Computed values

HfO2 [Pca21, #29], W(Hf) center by HSE (remark: further charges may be stable) -> transition level (3−/−) above E_v 5.18 eV, transition level (3−/−) below E_c 0.91 eV, transition level (4−/3−) above E_v 5.31 eV, transition level (4−/3−) below E_c 0.78 eV
KNbOBr2Cl2 [C2, #5] by r²SCAN+rVV10 -> monolayer thickness excluding van der Waals radii 3.75 Å, stacking period per layer in the parent crystal 6.20 Å, shortest interlayer contact distance d_min 3.73 Å